According to r2SCAN+rVV10//rev-vdW-DF2, the surface reaction Rh(hfac)(CO)2* -> Rh(CF3C(O)CC(CF3)O)(CO)2* + H* over the (211) facet of Rh precovered with 5.6 O per nm² (1.78 nm² cell, hfac: hexafluoroacetylacetonate) (remark: the same calculation in rev-vdW-DF2 missed its lab check on clean surfaces' barriers; the slab's lower magnetic state isn't used) has an activation barrier from the adsorbed reactant of 1.41 eV and an energy of the transition state relative to the gas-phase reactant of -1.34 eV.
At the optB88-vdW//rev-vdW-DF2 level, the dissociation of adsorbed MoCl4 into adsorbed MoCl3 and Cl on O-precovered Mo(321) (10.8 O atoms per nm²) (surface cell area 1.11 nm²) (remark: the same calculation in rev-vdW-DF2 missed its lab check on clean surfaces' barriers; the layer rearranges into a higher form than its reference, and a lower one may exist; it may split as it lands) shows an activation barrier from the adsorbed reactant of 0.38 eV.